Calculated properties

Formula  Symmetry  Case  Functional  Remark  Result  measured
GdZn2  P6/mmm  at 3 gigapascals  PBEsol  doubtful  density of states within about 0.2 eV of the Fermi energy 0.760 states/eV per atom  -
MoCoNiSi6  I4mm  at 6 GPa  PBEsol  -  density of states within about 0.2 eV of the Fermi energy 0.299 states/eV per atom  -
In4TeSeS2  Pm  -  PBE+D3(BJ)  doubtful: it includes the strain energy of another functional's geometry  ΔEf -0.48 eV/atom  -
Sr8V3Rh2  P-4m2  -  PBE  -  max. atomic spin moment ms 3.150 μB  -
NaZn2Ge2  I4/mmm  at 0.5 gigapascals  PBE  -  volume per atom 19.5 Å³/atom  -
Nb8CN7  C2/m  -  PBEsol  -  ΔEf -1.28 eV/atom  -
NiS  P63/mmc  -  PBEsol  -  crystal density 5.088 g cm⁻³; mean NN distance 2.126 angstrom; unit-cell edge length a 3.604 angstrom; c-axis length 15.79 angstrom; average Ni-site bond length (first coordination sphere) 2.163 angstrom  NiS (millerite, R3m): density 5.374 g/cm³ (at STP)
RbO  Immm  -  LDA  -  electron band mass 0.59 m_e  -
Mg2TiGeO6  R3  +0.5% biaxial strain in the (0001) plane  PBE  -  calculated minimum vertical band gap 3.286 eV  -
Sc2GaAlO6  P-6m2  -2% biaxial strain in the (0001) plane  LDA  -  volume per atom 10.2 Å³/atom  -
GaSe  -  sheet  PBE  without LO-TO splitting  highest optical phonon frequency at Γ 294 1/cm  -
InAlZnO4  R3m  -1% biaxial strain in the (0001) plane  SevenNet-0 (machine-learned potential)  -  volume per atom 11.5 Å³/atom  -
anatase (TiO2)  -  -  GW (G₀W₀@PBE)  -  calculated energy band gap 3.58 eV  band gap 3.2 eV (anatase, bulk)
h-BN  P63/mmc  -1.5% (0001) biaxial strain  rev-vdW-DF2  -  unit-cell edge length a 2.472 angstrom; c-axis length 6.531 angstrom; crystal density 2.384 g cm⁻³; mean NN distance 1.427 angstrom; minimum distance from N to its nearest neighbors 1.427 angstrom; maximum first-shell bond length around nitrogen 1.427 angstrom  unstrained BN (hexagonal, P63/mmc): density 2.3 g/cm³; unstrained BN (hexagonal, graphite-type, P63/mmc): a = 2.504 Å
ordered W0.5Mo0.5S2  Cm  -3.6% (100) biaxial strain  r²SCAN+D3(BJ)  -  volume per atom 16.9 Å³/atom  -
K3NaTe2O6  P-3  -  HSE06@PBE  -  calculated minimum vertical band gap 5.084 eV  -